Computed values

the Al2PAs(11-20) surface [R3m, No. 160] (4.0 Å film) was studied in HSEsol, where its electron affinity equals 3.55 eV.

Within DFT-PBEsol, the SrCl2(010) surface [Pnnm, No. 58] (6.6 Å film) is found to have an electron affinity of 2.39 eV.